First-principles data

| crystal | space group | system | method | remark | result |
|---|---|---|---|---|---|
| monoclinic Pt3Si | - | (110)-oriented surface, Pt-terminated, with Pt2Si beneath | r2SCAN | - | scalar surface stress ½ Tr f (positive if tensile) 3.9 N/m |
| O8Pb2Ti3 | C2/m, no. 12 | Pb_i, at the allowed chemical potentials that minimize its formation energy | r2SCAN+rVV10 with HSE06 band edges | further charges may be stable | energy of defect formation with the Fermi level at the gap centre 2.05 eV |
| CaCu3Co4O12 | Im-3 | - | r2SCAN+U | - | closest Cu–O contact distance 1.83 Å; closest Co–O contact distance 1.90 Å; closest Ca–O contact distance 2.52 Å |
| 4H-CSi | - | Si_C-N_i | HSE06 | Si_C–N_i(+3) can rearrange into a lower defect; Si_C–N_i can rearrange into a lower defect | transition level (+3/+1) above E_v 0.92 eV; transition level (+3/+1) below E_c 2.22 eV |